{"compound": "Bi2FeCrO6", "space_group": "R3", "method": "r2SCAN+U", "sizes of spin moments (with spin-orbit coupling, Fe) [μB]": 3.93, "sizes of spin moments (with spin-orbit coupling, Cr) [μB]": 2.34, "net spin moment (with spin-orbit coupling) [μB per formula unit]": 2.00}
{"compound": "NiTaO4", "space_group": "P2/c", "method": "r2SCAN+U", "sizes of spin moments (with spin-orbit coupling, Ni) [μB]": 1.06, "net spin moment (with spin-orbit coupling) [μB per formula unit]": 1.00}